Calculated properties

## MgZnSi2O6 (001) surface (C2/c), 9.9 Å thin film
r2SCAN+D3(BJ) results
surface energy: 1.5 J/m²

## VNi8 (I4/mmm), (100) surface, 11.1 Å film
MACE-MPA-0 (machine-learned potential) results
surface energy: 2.8 J/m²

## Ir2PtNiAl4 (P4mm), (110) surface, 4.2 Å film
PBEsol results
surface energy: 2.0 J/m²

## CoPt8 (100) surface (I4/mmm), 4.1 Å thin film
MACE-MPA-0 (machine-learned potential) results
surface energy: 2.0 J/m²

## Hf6MoAl (I4/mmm), (100) surface, 6.8 Å film
r2SCAN results
surface energy: 1.9 J/m²

## LaSc2Ga4 (Immm), (100) surface, 4.1 Å film
PBEsol results
surface energy: 1.4 J/m²

## titanium orthosilicate (100) surface (P-421m), 10.9 Å thin film
PBEsol results
surface energy: 0.8 J/m²

## Pd5Sn (110) surface (Cmme), 6.8 Å thin film
PET-OMat-S (machine-learned potential) results
surface energy: 1.2 J/m²